First-principles data

Crystal & Symmetry & Theory & Remark & Alloy formation enthalpy from the Pm parent compounds NbPtS$_3$Se and TaPtS$_3$Se [meV/atom] \\
\hline
ordered Ta$_{0.5}$Nb$_{0.5}$PtS$_3$Se & Cm & PET-OMAD-S (machine-learned potential) & doubtful: it includes the strain energy of another functional's geometry & -0.994 \\